Calculated properties

BiFe2AsO6 [#146], +3% biaxial strain in the (0001) plane | PBEsol | calculated band gap 0.00 eV